Calculated properties

tetragonal MgAl2Te4 (magnesium aluminum telluride) (I-4, tetragonal), at T = 300 K; r2SCAN+rVV10; upper cut-off frequency enclosing 50% of the integrated spectral thermal conductivity κ(ω): 35 1/cm; upper cut-off frequency enclosing 90% of the integrated spectral thermal conductivity κ(ω): 79 1/cm
rhombohedral ZrNb3O6 (zirconium niobium oxide) (R-3, rhombohedral), at T = 600 K; r2SCAN; lattice component of thermal conductivity (κl): 5.6 W/m-K; isotope-pure lattice thermal conductivity (LTC): 5.6 W/m-K; polycrystalline lattice thermal conductivity (100 nm grain size): 3.5 W/m-K; lattice thermal diffusivity αL: 2.0 mm²/s; isochoric heat capacity per unit volume: 2.74 MJ/(m³ K); heat-capacity-weighted anharmonic linewidth-to-frequency ratio in percent: 2.3
rhombohedral Ba2NdSbO6 (R-3, rhombohedral), at T = 300 K; r2SCAN; lattice component of thermal conductivity (κl): 1.4 W/m-K; isotope-pure lattice thermal conductivity (LTC): 1.4 W/m-K; polycrystalline lattice thermal conductivity (100 nm grain size): 1.4 W/m-K; lattice thermal diffusivity αL: 0.65 mm²/s; isochoric heat capacity per unit volume: 2.17 MJ/(m³ K); heat-capacity-weighted anharmonic linewidth-to-frequency ratio in percent: 4.5
tetragonal Sr2MgF6 (strontium magnesium fluoride) (I4/mmm, tetragonal); r2SCAN; volume: 13.3 Å³ per atom
trigonal Y2CF2 (P-3m1, trigonal), at T = 300 K; r2SCAN; upper cut-off frequency enclosing 50% of the integrated spectral thermal conductivity κ(ω): 90 1/cm; upper cut-off frequency enclosing 90% of the integrated spectral thermal conductivity κ(ω): 219 1/cm
tetragonal Sr2CoO2Cl2 (I4/mmm, tetragonal), at T = 300 K; r2SCAN+U; lattice thermal conductivity κL in the a direction: 5.3 W/m-K; lattice contribution to the b-axis thermal conductivity: 5.3 W/m-K; lattice thermal conductivity κl in the c direction: 1.1 W/m-K
rhombohedral Ag3WO3F3 (R3, rhombohedral), holes; r2SCAN + SOC; Seebeck coefficient α for a doping density of 1e+18/cm³ at 300 K: 719 μV K⁻¹; Seebeck coefficient α for a doping density of 1e+19/cm³ at 300 K: 521 μV K⁻¹; Seebeck coefficient α for a doping density of 1e+20/cm³ at 300 K: 323 μV K⁻¹; Seebeck coefficient α for a doping density of 1e+21/cm³ at 300 K: 139 μV K⁻¹
rhombohedral Sr6N2Te3 (R-3c, rhombohedral), at T = 300 K; r2SCAN+rVV10; median mean free path of heat-carrying phonons: 22 nm; median heat-carrier speed: 2.2 km s⁻¹; τ_median of heat-conducting phonons: 9.3 ps
Ti2AlC MAX phase (P63/mmc), at 600 K; r2SCAN; third-order force as a percentage of the second-order force for classical thermal displacements: 18; 4ph percentage of the scattering rate of heat-carrying modes: 23; percentage contribution of tunneling to thermal conductivity: 1
orthorhombic Bi2Fe4O9 (bismuth iron oxide) (Pbam, orthorhombic); r2SCAN+U; √⟨u_a²⟩ of Bi at 298 K: 0.082 Å; RMS atomic displacement (Bi, b axis, 298 K): 0.078 Å; Bi c-axis RMS displacement at 298 K: 0.093 Å; √⟨u_a²⟩ of Fe at 298 K: 0.080 Å; RMS atomic displacement (Fe, b axis, 298 K): 0.075 Å; Fe c-axis RMS displacement at 298 K: 0.072 Å
rhombohedral MgHgSeS (R3m, rhombohedral); r2SCAN and r2SCAN+rVV10 (remark: signs depend on the cell's orientation); r22: -8.79 pm/V; r33: 5.50 pm/V; r51: -0.99 pm/V; r13: -0.42 pm/V
monoclinic Cd3O2S (Cc, monoclinic); r2SCAN (remark: signs depend on the cell's orientation); piezoelectric coefficient d11: 10.6 pC/N; piezoelectric coefficient d12: -11.4 pC/N; piezoelectric coefficient d13: 0.6 pC/N; piezoelectric coefficient d15: 12.9 pC/N; piezoelectric coefficient d24: 11.8 pC/N; piezoelectric coefficient d26: -20.8 pC/N